DFT results

1. RbMn2AlO6 in Cm: r2SCAN+rVV10 (remark: the magnetic order is undecided) total magnetic moment per atom 0.6 μ_B/atom
2. LiSr3BeAs3 in P2_1/m: r2SCAN+rVV10 total magnetic moment per atom 0.0 μ_B/atom
3. Ba3Co(CN)3 in P6_3/m: r2SCAN total magnetic moment per atom 0.0 μ_B/atom
4. ZnBeS2 in R3m: r2SCAN total magnetic moment per atom 0.0 μ_B/atom
5. Mn3SeS2 in Imm2: r2SCAN total magnetic moment per atom 0.0 μ_B/atom
6. Na2(OH)2·3H2O in Cm: r2SCAN+rVV10 total magnetic moment per atom 0.0 μ_B/atom
7. Na2MgFeH6 in P-3m1: r2SCAN total magnetic moment per atom 0.0 μ_B/atom
8. Sc3CNF2 in R3m: r2SCAN+rVV10 total magnetic moment per atom 0.0 μ_B/atom
9. Rb2InH2(BH4) in P21/m: r2SCAN total magnetic moment per atom 0.0 μ_B/atom
10. Ba2Cr3As2O2 in I4/mmm: r2SCAN total magnetic moment per atom 0.0 μ_B/atom
11. double perovskite NiMnSc2O6: r2SCAN+U+rVV10 (remark: the magnetic order is undecided) total magnetic moment per atom 0.5 μ_B/atom
12. MgBeSiO4 in I-4: r2SCAN total magnetic moment per atom 0.0 μ_B/atom
13. PbYCl5 in P2_1/c: r2SCAN+rVV10 total magnetic moment per atom 0.0 μ_B/atom
14. NaNi2GeO6 in Cmcm: r2SCAN+rVV10 (remark: the magnetic order is undecided) total magnetic moment per atom 0.0 μ_B/atom
15. cubic double perovskite Ba2CaReO6: r2SCAN total magnetic moment per atom 0.1 μ_B/atom
16. LiTlMgTe2 in I-4m2: r2SCAN total magnetic moment per atom 0.0 μ_B/atom
17. Hf3Ti2Ni4Ir11 in P4/mmm: r2SCAN total magnetic moment per atom 0.0 μ_B/atom
18. RhZr2Se6 in R-3: r2SCAN total magnetic moment per atom 0.0 μ_B/atom
19. ErIr4B4 in P4_2/n: PBE (remark: 4f moments left out) total magnetic moment per atom 0.0 μ_B/atom
20. NbI3Br in C2/m: r2SCAN+rVV10 total magnetic moment per atom 0.0 μ_B/atom
21. Be2(SO4)F2 in Fdd2: r2SCAN total magnetic moment per atom 0.0 μ_B/atom
22. Sr2PbF6 in P-3m1: r2SCAN total magnetic moment per atom 0.0 μ_B/atom
23. Tl8TeSe3 in R-3m: PBE total magnetic moment per atom 0.0 μ_B/atom
24. LiMgP in P6_3mc: r2SCANh total magnetic moment per atom 0.0 μ_B/atom